First-principles data

Formula	Space group	System	Functional	Result
rhombohedral La2CoCrO6	R-3	Va_Cr⁰ defect, 40-atom cell	r2SCAN	total spin moment per cell 6 μB; largest local spin magnetic moment μ_spin 2.348 μB
tetragonal HfPd2Si2	I4/mmm	(100)-oriented surface, 5.8 Å film	PBEsol	WF 4.64 eV
RhCo	P2/m	-	PBEsol	calculated bandgap energy 0.00 eV
trigonal CdZn3Se2Te2	P3m1	In_Cd defect, 1 in 4	HSE06	calculated largest eigenvalue gap in the neighborhood of the Fermi level 0.895 eV; calculated HOMO-LUMO energy gap ΔE_HL 0.000 eV